First-principles data

- Si(111), with one H on each top Si atom, then modified (added HCl: 5.2 per nm²), recoil ejection of SiHCl2 from the surface, kick along the outward normal to the group SiHCl2 as a whole, which has 1 Si-Si bond to the surface and whose Si lies 2.82 Å below the highest atom, 1.15 nm² cell at 0 K, one trajectory after a recoil of 4.954 eV: r²SCAN molecular dynamics normal translational energy of SiHCl2 at t = 18.39 fs 4.19 eV, normal translational energy of SiHCl2 at t = 35.99 fs 3.20 eV, normal translational energy of SiHCl2 at t = 57.99 fs 2.18 eV, normal translational energy of SiHCl2 at t = 86.59 fs 1.23 eV, normal translational energy of SiHCl2 at t = 126.19 fs 0.41 eV, normal translational energy of SiHCl2 at t = 220.79 fs 0.09 eV